First-principles data

HSE gives SnAu3Sb2 [Fmmm, orthorhombic] a density of states N(E) averaged over approximately EF ± 0.4 eV of 0.386 states/eV per atom.